{"compound": "Ga2IBr", "space_group": "C2/m", "method": "r²SCAN+D3(BJ)", "volume [Å³/atom]": 34.3}
{"compound": "Cs2SeI6", "space_group": "Fm-3m", "method": "N12", "formation energy [eV/atom]": -0.70}
{"compound": "Pb4Si7C", "space_group": "P3m1", "method": "PET-MAD-S 1.6 (machine-learned potential)", "volume [Å³/atom]": 25.1}
{"compound": "Mn3CoNi4", "space_group": "P4/mmm", "system": "(001) in-plane biaxial strain of +3%", "method": "DFT (PBEsol)", "remark": "doubtful", "energy relative to the unstrained cell [meV/atom]": 14.06}